{"compound": "Te-I", "system": "point defect Au_{i}", "method": "r2SCAN+rVV10", "distance from the Au atom to its nearest neighbour, Te (charge +1) [Å]": 2.59}